CoNi8 [I4/mmm] | r²SCAN | shear modulus: 111 GPa | Young modulus: 285 GPa
scandium(III) selenide [No. 70] | r²SCAN | shear modulus: 35 GPa | Young modulus: 87 GPa
molybdenum manganese carbide Mo₃Mn₂C [No. 139] | r²SCAN | shear modulus: 99 GPa | Young modulus: 244 GPa
manganese cobalt germanide Mn₂CoGe₂ [No. 62] | r²SCAN | shear modulus: 72 GPa | Young modulus: 175 GPa
intermetallic Co₆PdPt [No. 123] | r²SCAN | shear modulus: 99 GPa | Young modulus: 258 GPa
potassium barium gold telluride KBaAuTe [No. 129] | r²SCAN | shear modulus: 12 GPa | Young modulus: 31 GPa
Cs₅GeO₃(NH)(NH₂) [No. 12] | r²SCAN | shear modulus: 8 GPa | Young modulus: 22 GPa
Zr2Ge [I4/mcm] | r²SCAN | shear modulus: 89 GPa | Young modulus: 217 GPa
K2NaMnH6 [P-3m1] | r²SCAN | shear modulus: 7 GPa | Young modulus: 18 GPa
Nb₆Mn₆ZnGaSi₄ [No. 25] | r²SCAN | shear modulus: 94 GPa | Young modulus: 235 GPa
scandium dihydrogen phosphate [No. 161] | r²SCAN+rVV10 | shear modulus: 18 GPa | Young modulus: 43 GPa
copper zinc vanadium oxide CuZnVO₄ [No. 24] | r²SCAN+U+rVV10 | shear modulus: 22 GPa | Young modulus: 62 GPa
B₄CN₄ [No. 164] | r²SCAN+rVV10 | shear modulus: 103 GPa | Young modulus: 251 GPa
scheelite-type SrMoO4 [I41/a] | r²SCAN | shear modulus: 36 GPa | Young modulus: 92 GPa [expt.: shear modulus 33.4 GPa (Hill average from single-crystal elastic constants, ultrasonic pulse), Young's modulus 87 GPa]
Fe3O4 [P21/m] | r²SCAN+U | shear modulus: 61 GPa | Young modulus: 164 GPa [expt.: Fe3O4 (magnetite, Fd-3m): Young's modulus 219 GPa (mineral average); Fe3O4 (magnetite, inverse spinel, Fd-3m): shear modulus 60.3 GPa (single crystal, VRH average from single-crystal constants, GHz ultrasonic interferometry)]
magnesium zinc telluride MgZnTe₂ [No. 122] | r²SCAN | shear modulus: 18 GPa | Young modulus: 48 GPa